crystal & symmetry & case & functional & atomic spin population (Voronoi partitioning) [electrons] \\
\hline
c-silicon & - & Os interstitial, charge -1, spin 1/2, about D2d symmetry, nucleus: Si with 4 Si at 2.30 to 2.39 Å and 1 Os at 2.46 Å, 2.46 Å from the atom with the most spin, mean of 4 alike & PBEsol on HSE06 geometries & 0.069 \\
3C-silicon carbide & #216 & N interstitial, 3C polytype, charge +2, spin 1/2, about C2v symmetry, nucleus: Si with 3 C at 1.83 to 1.86 Å and 1 N at 1.85 Å, 1.85 Å from the atom with the most spin, mean of 2 alike & r2SCAN on HSE06 geometries & -0.001 \\
monoclinic hafnium oxide & - & Co interstitial, charge +1, spin 1, about Ci symmetry, nucleus: Co with 4 O at 2.00 to 2.04 Å and 2 Hf at 2.48 Å, part of the defect and with the most spin & DD-PBE0 on HSE06 geometries & 1.907 \\